r2SCAN+SOC predicts that TaRh (space group P4/mmm, #123) has a formation enthalpy of -0.5 eV per atom. PET-OMat-S (machine-learned potential) gives SrCa₃Au₆Ag₂ (space group F222, #22) a formation enthalpy of -0.6 eV per atom. DFT-PBEsol gives AuCu3-type YTl₃ a formation enthalpy of -0.3 eV per atom. DFT-PBEsol gives VIrAl₂ (space group Fm-3m, #225) a formation enthalpy of -0.6 eV per atom. SevenNet-0 (machine-learned potential) gives HfNbInC (space group P-3m1, #164) a formation enthalpy of -0.6 eV per atom. r2SCAN+rVV10 gives Ta₄V₄FeCo₃ (space group P422, #89) a formation enthalpy of 0.0 eV per atom. OFR2 gives Cu₁₅In₄ (space group P4/mmm, #123) (remark: doubtful: it includes the strain energy of another functional's geometry) a formation enthalpy of 0.1 eV per atom. MACE-MPA-0 (machine-learned potential) predicts that Pd5AgSn3 (space group P63/mcm) has a formation enthalpy of -0.4 eV per atom. AM05 gives Sc₂RuIn (space group P4/mmm, #123) (remark: doubtful: it includes the strain energy of another functional's geometry) a formation enthalpy of -0.6 eV per atom. DFT-r2SCAN gives Cu₃AgHg₂Si₂Se₄Te₄ (space group C2, #5) a formation enthalpy of -0.2 eV per atom. vdW-DF2 predicts that BeP₂ (space group C2/c, #15) (remark: doubtful: it includes the strain energy of another functional's geometry) has a formation enthalpy of -0.4 eV per atom. DFT (LDA) gives MgZnGeSiO₆ (space group Cc, #9) (remark: doubtful: it includes the strain energy of another functional's geometry) a formation enthalpy of -2.5 eV per atom.